First-principles data

According to optB88-vdW//r2SCAN+rVV10, the reaction MoO2(acac)2 → C10H13MoO6* + H* (by C-H scission; MoO2(acac)2 = bis(acetylacetonato)dioxomolybdenum) at a full inhibitor layer of acetic acid (bound by AcOH → C2H3O* + O* + ½ H2; 3.9 per nm²), less one molecule per cell, on clean Mo(110) (simulation cell cross-section 1.54 nm²) (remark: not checked against measurements) has an E_TS relative to the separated reactants of -2.13 eV, a barrier height measured from the adsorbed state of 1.07 eV and a change in transition-state energy on inhibition, inhibited minus uninhibited, most favourable site on each surface of 3.61 eV.

According to a mean-field microkinetic model on RPBE//rev-vdW-DF2 (worse than guessing on published processes), the MoSi2 film grown by thermal ALD from successive MoOCl4, Si2Cl6 and H2 exposures, in that order, on Si-terminated tetragonal-phase MoSi2(112) (doses: 10 Pa for 2 s then 100 Pa for 10 s then 100 Pa for 10 s, with 5 s purges) (remark: this model missed its lab check; some by-products' volatility is assumed; saturation is unsure, as dense layers rebuild the surface; etching, with solid SiO2 favoured; that may be false, as this functional puts deposition too far uphill; etching may be this functional's error) has a net growth per cycle (GPC) of Mo at 200 °C of -0.74 atoms/nm² and a net growth per cycle (GPC) of Si at 200 °C of -1.5 atoms/nm².

According to GGA-PBEsol, an interstitial nitrogen atom in Al2Lu in Fd-3m (remark: not checked against measurements) has a defect formation energy relative to the lowest-energy N site at the Al-rich limit where a native defect becomes spontaneous of 0.00 eV, a defect formation energy relative to the lowest-energy N site at the Lu-rich limit where a native defect becomes spontaneous of 0.00 eV and a formation energy relative to the most stable N site, at the midpoint of the chemical potential range of 0.00 eV.

According to GGA-PBEsol, NaTaO3 perovskite ((001)-oriented film under -2% biaxial strain, Pnma phase) (remark: not checked against measurements) has an ω_min of the optical phonons at Γ (20-atom cell, nonanalytic term excluded) of 19 cm⁻¹ and a highest optic-mode wavenumber at the Brillouin-zone centre (cell of 20 atoms, LO–TO splitting omitted) of 955 cm⁻¹.

According to ωB97X-D3(BJ), an intermediate of the gas-phase ligand exchange Pt(MeCp)(CH3)3 + Al(CH3)2Cl → Pt(MeCp)(CH3)2Cl + Al(CH3)3 (singlet, with both the old and the new bonds) has a distance between the Al and C atoms that become bonded in the reaction of 2.09 Å and a Mayer bond order of the new Al–C bond made by the reaction of 0.73.

According to HSE06 on r2SCAN geometries, an In atom (bonded to 6 O; 3.98 Å from the defect) at an O vacancy holding one H (charge +1; as H on metal; the missing O was bonded to 3 In and 1 Ga; nearest metals In at 2.1 Å, Ga at 2.1 Å, In at 2.4 Å, In at 2.6 Å and In at 3.3 Å) in amorphous In-Ga oxide (In:Ga = 2:1) (remark: such values missed their lab check, which had only other elements; a learned potential made the glass) has a C_Q (e²qQ/h) of ¹¹⁵In of -84 MHz.

According to r²SCAN, a silicon self-interstitial in NbSi2 in P6222 (remark: another form has nearly the same energy) has an Ω_rel (supercell size: 243 sites) of 18.0 Å3 and a minimum interatomic distance between the defect atom and Si of 2.24 Å.

According to harmonic transition-state theory on rev-vdW-DF2, the reaction Sc(cyclo[C(CH2)CHCHCHCH])(MeCp)2* → Sc(MeCp)2* + cyclo[C(CH2)CHCHCHCH]* on Al/Sc-terminated Al3Sc(111) (remark: this method missed its lab check on barriers; the path may rise further; the path may not begin at the reactant's pose; only an estimate, as no saddle converged) has a log10 of the reverse rate constant in s⁻¹ at 300 °C, per site at unit coverages of 5.4.

At the r2SCAN + Landauer transport level, the MnP-type NiSi (110) twin boundary with Co in place of Si (solute coverage 2.94 atoms/nm²) (remark: this method missed its lab check on pure metals' clean boundaries; what a magnetic solute adds depends strongly on the functional; may not be converged) shows a spin-up specific resistance of 3.19 fΩ m² and a spin-down specific resistance of 3.34 fΩ m².

At the HSE06+rVV10 on r2SCAN+rVV10 geometries level, Sb adatom on a free-standing 1T-PtSe2 monolayer containing a single top-layer Se vacancy (adsorbed from above, 47-atom sheet supercell) shows an E_HOMO − E_vac (atom side) of -5.73 eV and a bottom empty electronic level, measured from the vacuum level on the side where the atom sits of -5.37 eV.

According to r²SCAN, a Ga atom (neighbours O at 1.81, 1.83 and 1.86 Å; H at 1.66 Å; nearest metal Zn at 3.02 Å; 1.63 Å from the defect) at an O vacancy holding one H (charge +1; as H on metal; the missing O was bonded to 1 In, 1 Ga and 1 Zn; nearest metals Ga at 1.6 Å, Zn at 2.0 Å, In at 2.4 Å, Zn at 3.5 Å and Zn at 3.7 Å) in amorphous indium gallium zinc oxide with an atomic ratio of In:Ga:Zn = 2:1:2 (remark: not checked against measurements; a learned potential made the glass; without the cell's charged background, about 0.2 eV higher per unit of positive charge; with the core hole its sign may differ) has an initial-state Ga 1s core-level binding energy shift relative to the Ga average in the defect-free film of 0.60 eV and a Ga 1s binding energy shift in the initial-state approximation, relative to the same atom without the defect of 0.69 eV.

At the HSE level, B on Si's site next to C on O's site in alpha-quartz SiO2 in P3221 (in its lowest form at each charge) (remark: not checked against measurements) shows a change in defect formation energy at -1.5% volumetric strain under hydrostatic deformation, charge state +1, Fermi level at the VBM of -70 meV, a change in defect formation energy at +1.5% volumetric strain under hydrostatic deformation, charge state +1, Fermi level at the VBM of 85 meV, a formation enthalpy change of the defect in charge state +1 with -2% equibiaxial strain in the (001) plane, Fermi energy at the valence-band edge of -347 meV, a formation enthalpy change of the defect in charge state +1 with +2% equibiaxial strain in the (001) plane, Fermi energy at the valence-band edge of 434 meV, a formation energy at -1% strain under [100] uniaxial stress relative to the unstrained crystal, charge state +1, energetically most favourable orientation, Fermi level at the valence band maximum of -172 meV and a formation energy at +1% strain under [100] uniaxial stress relative to the unstrained crystal, charge state +1, energetically most favourable orientation, Fermi level at the valence band maximum of 54 meV.

At the RPBE//rev-vdW-DF2 level, the reaction SiCl* + H* → HCl* + Si* on Co(0001) (remark: the path may rise further; only an estimate, as no saddle converged) shows an activation energy relative to the separately adsorbed reactants of 2.73 eV.

According to PBE0-D3(BJ)//ωB97X-D3(BJ), the gas-phase dissociative ionization e⁻ + Zn(OSiMe3)2 → Zn(OSiMe3)⁺ (rearranged) + OSiMe3 + 2 e⁻ (remark: not checked against measurements) has a thermodynamic threshold energy at 0 K of 10.36 eV.

According to r2SCAN-D4//PBE0-D3(BJ), the gas-phase reaction Sn(OiPr)4 + H2S → Sn(OiPr)3(SH) + iPrOH (remark: not checked against measurements; the barrier from the reactants' complex may be much higher) has a ΔH^‡ at 298 K for one step, referenced to isolated reactants of -12.5 kJ mol⁻¹.

At the GGA-PBEsol level, monoclinic (P21/c) ZrO2 with Ti on 6.25% of the cation sites (clamped to the polar phase's (001) plane at -2% biaxial strain, in its own lowest orientation, one quasi-random Zr30Ti2O64 cell) (remark: not checked against measurements) shows a mean static relative permittivity at constant strain of 20.8, a static ε_zz at fixed strain, z along the film normal, the long axis along z and the twofold axis normal to z of 17.1, an ε_∞ (mean) of 5.47, a smallest principal component of the clamped static dielectric tensor of 16.8, a middle principal static relative permittivity at fixed strain of 22.1 and an ε_max^S (static, largest principal value) of 23.4.

According to r²SCAN, an O atom (bonded to 3 In and 1 Zn; 3.88 Å from the defect) at interstitial H (charge -1; as a hydroxyl; nearest metals Zn at 2.4 Å, Zn at 2.5 Å, In at 2.7 Å, Zn at 2.9 Å and Zn at 3.3 Å) in amorphous indium gallium zinc oxide with an atomic ratio of In:Ga:Zn = 5:1:6 (remark: such values missed their lab check; a learned potential made the glass; it may ionize in a larger cell; metals trap two of the electrons, and in HSE06 such forms are almost never as stable as charge +1; the sign means little, as η is near 1) has a ¹⁷O QCC (C_Q) of 3.36 MHz and a quadrupolar asymmetry of 0.95.

At the HSE06 on r2SCAN geometries level, an In atom (bonded to 6 O; 3.58 Å from the defect) at an O vacancy holding two H (charge 0; as two H on metals; the missing O was bonded to 3 In and 1 Zn; nearest metals In at 2.1 Å, In at 2.1 Å, In at 2.1 Å, In at 3.3 Å and In at 3.8 Å) in amorphous indium gallium zinc oxide with an atomic ratio of In:Ga:Zn = 4:1:1 (remark: such values missed their lab check, which had only other elements; a learned potential made the glass; includes a lasting rearrangement of the glass) shows a C_Q (e²qQ/h) of ¹¹⁵In of 131 MHz.

According to harmonic transition-state theory on r2SCAN+rVV10//rev-vdW-DF2, the reaction cyclo[CCCHCHCH]* → CCHCHCHC* on Ru/Si-terminated CsCl-type RuSi(110) (remark: the same calculation in rev-vdW-DF2 missed its lab check on barriers) has a log10 of the forward rate constant in s⁻¹ at 200 °C of 4.2, a log10 of the forward rate constant in s⁻¹ at 300 °C of 5.8, a log10 of the forward rate constant in s⁻¹ at 400 °C of 6.9 and a log10(k_−1/s⁻¹), reverse step, T = 300 °C of 5.9.

According to r²SCAN, an O atom (bonded to 1 In, 2 Ga and 1 Zn; to 2 Ga and 1 Zn without the defect; 3.36 Å from the defect) at an O vacancy holding two H (charge 0; as two H on metals; the missing O was bonded to 2 In and 2 Zn; nearest metals Zn at 1.8 Å, Zn at 2.0 Å, In at 2.2 Å, Ga at 3.4 Å and Ga at 3.5 Å) in a-InGaZnO4 obtained at a quenching rate of 270 K ps⁻¹ (remark: not checked against measurements; a learned potential made the glass; includes a lasting rearrangement of the glass; with the core hole its sign may differ) has an initial-state O 1s core-level binding energy shift relative to the O average in the defect-free film of 0.58 eV and an O 1s binding energy shift in the initial-state approximation, relative to the same atom without the defect of 0.50 eV.

According to r2SCAN-D4//ωB97X-D3(BJ), the gas-phase silylation Rh(EtCp)(chd) + SiH4 → Rh(SiH3)(chd) + EtCpH (EtCpH: 1-ethylcyclopentadiene, chd: 1,3-cyclohexadiene) (remark: not checked against measurements; part of the path wasn't followed, so the barrier may be higher) has a H(TS) − ΣH(isolated starting reactants) at 298 K for step 2 of 2 on the singlet path of 54.5 kJ mol⁻¹.

At the r2SCAN-D4//PBE0-D3(BJ) level, the gas-phase reaction GeH3Br → GeH2 + HBr (remark: not checked against measurements) shows a 298 K reaction enthalpy of 237.4 kJ mol⁻¹.

According to r2SCAN+rVV10, a-HfO2/a-InGaZn4O7 interface with a nearby oxygen vacancy (0.6 Å into the amorphous InGaZn4O7 from interface 1, total charge 0, reaction: the O vacancy + H2 → 2 H on its cations) (remark: one path at one site in one model; the H2 is bound to the site; not checked against measurements) has a ΔE_TS vs. neutral site + H2(g) of 1.08 eV.

According to LAK + Landauer transport, the Σ25 (534)[11-2] symmetric tilt grain boundary in fcc Cu (remark: the same calculation in r2SCAN missed its lab check) has a resistance-area product of 0.230 fΩ m², a 1 − T̄ (T̄ = mean electron transmission probability) of 20.5 % and an area-normalized Landauer conductance of 0.8903 ×10¹⁵ S/m².

At the collision theory for hard spheres 5 Å across level, the metathesis reaction IrCl3 + Al(CH3)3 → Ir(CH3)Cl2 + Al(CH3)2Cl in the gas phase (remark: not checked against measurements; no saddle was found, and the real rate may be far lower) shows a base-10 logarithm of an upper limit to the limiting high-pressure rate constant k_∞ in cm³ molecule⁻¹ s⁻¹ at 100 °C of -9.5, a base-10 logarithm of an upper limit to the limiting high-pressure rate constant k_∞ in cm³ molecule⁻¹ s⁻¹ at 200 °C of -9.5, a base-10 logarithm of an upper limit to the limiting high-pressure rate constant k_∞ in cm³ molecule⁻¹ s⁻¹ at 300 °C of -9.4 and a base-10 logarithm of an upper limit to the limiting high-pressure rate constant k_∞ in cm³ molecule⁻¹ s⁻¹ at 400 °C of -9.4.

According to HISS, an interstitial iridium atom in beta-Si3N4 (total magnetic moment 1 μB for q = 0 and 0 μB for q = -1) (remark: the carrier changes its orbital on the way; from an extrapolated curve; such barriers missed their lab check, and real ones can be far lower) has a hole capture barrier E_b (classical, CCD, initial charge state q = -1) of 1.40 eV.

At the HSE level, a substitutional nickel impurity at the hafnium site in monoclinic HfO2 in P21/c (charge 0, spin 1, about C1 symmetry, nucleus: Ni with 6 O at 1.86 to 2.18 Å, part of the defect and with the most spin) (remark: not checked against measurements; the ground state is unsure) shows an eQV_zz/h for ⁶¹Ni of -32.5 MHz and a η_EFG of 0.24.

According to binary-encounter-Bethe (BEB) theory on Hartree-Fock orbitals with an ωB97M-V threshold, gaseous AlH2(NCO) (name: dihydrido(isocyanato)aluminium) (remark: not checked against measurements) has a maximum total electron-impact ionization cross section of 7.54 Å² and an electron energy at the peak of the ionisation cross section of 78 eV.

According to LAK, ScCuSi in P-62m (geometry optimized at the r²SCAN level) has a ρ₀λ product along a (constant mean free path approximation) of 62.9 ×10⁻¹⁶ Ω m², a ρ₀λ product along c (constant mean free path approximation) of 27.7 ×10⁻¹⁶ Ω m² and a constant-mean-free-path ρλ (harmonic mean over the three principal axes) of 44.2 ×10⁻¹⁶ Ω m².

According to r²SCAN, an In atom (bonded to 5 O; 3.77 Å from the defect) at an O vacancy holding two H (charge +2; as one H on metal and a hydroxyl; the missing O was bonded to 2 In and 2 Ga; nearest metals Ga at 2.0 Å, In at 2.2 Å, Ga at 2.2 Å, In at 2.7 Å and Ga at 3.4 Å) in amorphous InGaO_x (In/Ga = 3/1) (remark: not checked against measurements; a learned potential made the glass; without the cell's charged background, about 0.2 eV higher per unit of positive charge; with the core hole its sign may differ) has an initial-state In 1s core-level binding energy shift relative to the In average in the defect-free film of -0.03 eV and an In 1s binding energy shift in the initial-state approximation, relative to the same atom without the defect of 0.07 eV.

According to r2SCAN+rVV10, the band of the skeletal bend at Hf bonded to three N and O (mixed with the motion of the slab's own bonds; Hf-O stretch of O bonded to Ge and Hf; one mode per cell) at the reacting site after the step O-H* + Hf(NEtMe)4 → O-Hf(NEtMe)3* + HNEtMe on Ge(100)-(2×1):H,OH (one of each per dimer, OH at the same end of every dimer in a row) (supercell cross-section 1.3 nm²) (remark: the product may have lower forms) has a fraction of the band's vibrational character from the assigned motion of 20 %.

According to r2SCAN with a full core hole, an O atom (neighbours Ga at 1.90 Å (which has 4 O), Ga at 2.00 Å (4 O), Ga at 2.12 Å (4 O), Ga at 2.14 Å (5 O); 2.28 Å from the defect) at an O vacancy (charge 0; the missing O was bonded to 3 Ga; nearest metals Ga at 1.5 Å, Ga at 1.7 Å, Ga at 2.0 Å, Ga at 2.8 Å and Ga at 3.1 Å) in Ga2O3 in the amorphous phase (remark: such values missed their lab check; a learned potential made the glass) has a chemical shift of the O K absorption edge onset vs. the same atom with the defect absent of -0.39 eV and an O K-edge XAS spectral centroid relative to that of the same atom in the absence of the defect of -0.24 eV.